DFT results

| Crystal | System | Method | Remark | Mean size of the quadrupole coupling C_Q of ⁶⁷Zn, highest of 8 quenched samples [MHz] | 1σ variation of the mean ⁶⁷Zn C_Q magnitude across 8 quenched samples [MHz] | Mean size of the quadrupole coupling C_Q of ⁷¹Ga, mean over 8 quenched samples [MHz] | Average magnitude of the ⁷¹Ga quadrupole coupling constant C_Q, minimum of 8 quenched samples [MHz] | Average magnitude of the ⁷¹Ga quadrupole coupling constant C_Q, maximum of 8 quenched samples [MHz] | 1σ spread in mean magnitude of C_Q for ⁷¹Ga between 8 independently quenched samples [MHz] |
|---|---|---|---|---|---|---|---|---|---|
| amorphous phase of In-Ga-Zn-O with 1:2:1 cation stoichiometry | undefected | DFT-r2SCAN | such values missed their lab check; a learned potential made the glass | 26.5 | 2.6 | 16.3 | 14.3 | 17.6 | 1.2 |